PW91 run on SSeSnZn, atomically thin sheet, +2% uniaxial strain in its plane, at right angles to a shortest lattice vector (remark: doubtful) finished: electron affinity = 4.72 eV
HSE06 run on Ga2SSe, atomically thin sheet (remark: doubtful) finished: electron affinity = 3.50 eV
PBEsol run on HfS4Sn, atomically thin sheet, +4.5% uniaxial strain along a shortest lattice vector, other dimensions held finished: electron affinity = 6.26 eV
HSE06 run on S8Sn2TiZr, atomically thin sheet, -1.5% biaxial strain in its plane finished: electron affinity = 6.06 eV
PBE run on BrMoTe4, atomically thin sheet finished: electron affinity = 4.03 eV
PW91 run on S4Se2W3, atomically thin sheet (remark: doubtful) finished: electron affinity = 4.07 eV
PBEsol run on Mo2S3Se, atomically thin sheet (remark: doubtful) finished: electron affinity = 4.27 eV
LDA run on WSSe, sheet finished: electron affinity = 3.91 eV
r2SCAN run on S3SeW2, atomically thin sheet, +4% uniaxial strain along a shortest lattice vector, other dimensions held (remark: doubtful) finished: electron affinity = 4.02 eV
r2SCAN run on Se3TeV2, atomically thin sheet (remark: doubtful) finished: electron affinity = 4.90 eV
r2SCAN run on MoSeTe, atomically thin sheet (remark: doubtful) finished: electron affinity = 4.41 eV
r2SCAN run on CaCdCl4, sheet finished: electron affinity = 3.52 eV